DFT results

* α-cristobalite SiO2(101) with 4.9 single silanols per nm², etch step (*O)3SiF + HF(g) + H2O(g) → (*O)2SiF2 + *OH + H2O(g) (HF breaking the Si-O back bond, with H2O as the proton's relay; biaxially strained by -2%), 1.57 nm² cell: r2SCAN+rVV10 E_HOMO (slab, before reaction, vs. vacuum) -8.26 eV, lowest unoccupied level of the slab relative to the vacuum level before reaction -1.50 eV, position of the slab's highest occupied electronic level after the step and loss of any gaseous product (vacuum level set to zero) -8.08 eV, vacuum-referenced energy of the slab's lowest unoccupied state after reaction and desorption of any volatile product -1.58 eV